Simulation summary

| Compound | System | Theory | min. B-F bond distance [Å] | Maximum B–F bond length [Å] | Interatomic distance of the B-O bond (adsorbate to substrate) [Å] | Height above the topmost non-hydrogen atom of the adsorbate-free surface [Å] |
|---|---|---|---|---|---|---|
| bare MgO(100) | B atom (bonded to 3 F, and to O of the surface) of intact adsorbed BF3, coverage 0.71 per nm² | r²SCAN+rVV10 | 1.38 | 1.43 | 1.46 | 1.6 |